First-principles data

| Formula | Symmetry | Functional | Remark | Result |
|---|---|---|---|---|
| BaCu3Al2 | Cmcm | r2SCAN | - | volume 19 Å³/atom |
| Ni₃₈TeO₄₀ | Cm | r2SCAN+U | - | volume 9 Å³/atom |
| Y₄Rh₃ | I4̄3d | r2SCAN | - | volume 22 Å³/atom |
| TlNdS₂ | R3̄m | HSE06 | 4f levels left out | computed band gap 2.2 eV |
| Pt2Be2Zn | P4/mbm | revTPSS | - | formation energy -0.6 eV/atom |
| Cs2RbMg3F9 | R-3m | HSE06 | - | computed band gap 9.1 eV |
| TmMgAu₂ | Fm3̄m | r2SCAN | - | formation energy -0.8 eV/atom |
| SrAl₂ThO₆ | I4/mmm | r2SCAN | - | computed least direct gap 4.84 eV |